DFT results

formula, space group, functional, remark, result
Nb₅Pd₄As₄, I4/m, DFT (r2SCAN), "metallic, and in good metals electrons carry most of the heat", carrier thermal conductivity LσT at 300 K calculated with PBEsol 8.3 W/mK; K/G 2.98; speed of sound (longitudinal) 5.28 km s⁻¹; v_t 2.54 km s⁻¹; Debye sound velocity v_D 2.86 km s⁻¹; Debye temperature T_D 336 K; minimum phonon thermal conductivity 0.90 W/mK
TiRu₅Al₄, P4/mmm, DFT (r2SCAN), "metallic, and in good metals electrons carry most of the heat", electronic part of the thermal conductivity at 300 K derived from the electrical resistivity via the W–F law 59 W/mK; K/G 1.98; speed of sound (longitudinal) 6.78 km s⁻¹; v_t 3.73 km s⁻¹; Debye sound velocity v_D 4.15 km s⁻¹; Debye temperature T_D 519 K; minimum phonon thermal conductivity 1.4 W/mK